Computed values

monoclinic Rb2KNaCu2Sb2 (Pm, no. 6), at the lattice parameters of Rb2KNaCu2As2 by r2SCAN meta-GGA (remark: doubtful) -> directional harmonic mean hole mass ⟨1/m_h*⟩⁻¹ 1.583 mₑ